Computed values

Task: estimate the MS0 result for SrCrMn2F8 (Cmmm) (remark: not the ground state).
Answer: net magnetic moment μ 1.00 μB/atom

Task: estimate the SCAN+rVV10 result for a (100)-oriented surface of Mn-Fe-Ni compound Mn2Fe3Ni2 (C2/m) (film 14.8 angstroms in thickness) (remark: not the ground state).
Answer: net magnetic moment μ 2.25 μB/atom

Q: What does r²SCAN give for a (100)-oriented surface of Fe-Co-Sn compound FeCoSn4 (I422) (film 9.5 angstroms in thickness)?
A: The net magnetic moment μ is 0.60 μB/atom.

Q: What does LDA give for a (11-20)-oriented surface of Rh-Co compound Rh3Co4 (R-3m) (film 5.2 angstroms in thickness)?
A: The net magnetic moment μ is 1.36 μB/atom.

Task: estimate the HSE06 result for a (110)-oriented surface of Co7Ge3 (cobalt germanide) (C2/m) (film 14.3 angstroms in thickness).
Answer: net magnetic moment μ 1.17 μB/atom

Q: What does HISS give for the (100) surface of Fe3Al2 (Fdd2) (6.4 Å film) (remark: doubtful: the cells may differ in a second way, such as a distortion that only some of them made, so their differences needn't come from the stated change)?
A: The net magnetic moment μ is 1.72 μB/atom.

Q: What does HSE06 give for a (110)-oriented surface of Nb-Fe-In compound NbFe2In (Fm-3m) (film 8.6 angstroms in thickness)?
A: The net magnetic moment μ is 1.22 μB/atom.

Q: What does HSE03 give for the Fe-Co-Al compound Fe2Co2Al7 (C2/m)?
A: The net magnetic moment μ is 0.54 μB/atom.

Q: What does r²SCAN give for a (010)-oriented surface of Cr-Co compound CrCo5 (Amm2) (film 7.4 angstroms in thickness) (remark: doubtful)?
A: The net magnetic moment μ is 1.32 μB/atom.

Task: estimate the HSE06 result for a (001) thin film of Mo-Co compound MoCo2 (~8 Å slab cut parallel to the {0001} planes of the hexagonal parent structure).
Answer: net magnetic moment μ 0.96 μB/atom

Task: estimate the HSE12 result for the (0001) surface of MgMn2F6 (R-3) (5.1 Å film).
Answer: net magnetic moment μ 1.11 μB/atom

Task: estimate the PBEsol+SOC result for a (11-20)-oriented surface of Ni-Cu compound NiCu3 (P-6m2) (film 3.7 angstroms in thickness).
Answer: net magnetic moment μ 0.14 μB/atom